First-principles data

Within HISS, a Si vacancy with added 4 H near the interface of SiO2 on 4H-SiC(11-20) (2.3 Å deep in the 4H-SiC, measured from interface 1) (remark: one site in one model; the defect moves or rebonds away from this site; a broken-symmetry spin state; not checked against measurements) is found to have a −ΔE for the capture of 4 free H atoms, with q = 0 before and after capture of 15.31 eV.